DFT results

With LDA, we obtain for a neutral Al-on-In antisite (site 1 of 5) in In5AlPSb5 (P1) (36-atom cell) a computed gap between filled and empty levels of 0.000 eV.
With r2SCAN+rVV10, we obtain for a neutral N vacancy (site 2 of 4) in GaAl5N4P2 (P3m1) (36-atom cell) a computed gap between filled and empty levels of 0.000 eV.
With HSE06, we obtain for substitutional sulfur on the phosphorus site in In4N2PAs (P-42m) (1/4 substitution) a computed gap between filled and empty levels of 0.000 eV.
With rVV10, we obtain for substitutional bromine on the selenium site (site 2 of 6) in In5Ga3Se6S2 (P3m1) (4.17% Br doping) a computed gap between filled and empty levels of 0.000 eV.